{"compound": "hydroxylated α-cristobalite SiO2(101) (single silanols, 4.9 OH/nm²)", "system": "band of the O-H stretch of weakly hydrogen-bonded OH bonded to Si (the higher in wavenumber of 2 such; one mode per cell) at the reacting site before the step Ga-O-H* + HfCl4 → Ga-O-HfCl3* + HCl (earlier: GaMe3 binds at O-H and loses Me as CH4, then H2O replaces the grafted group's Me with OH, releasing CH4 (twice)), simulation cell of 1.6 nm²", "method": "r2SCAN+rVV10", "remark": "such values missed their lab check in r2SCAN+rVV10", "harmonic wavenumber [cm-1]": 3769, "harmonic wavenumber ν̃ of the deuterated analogue (D instead of H) [cm-1]": 2745}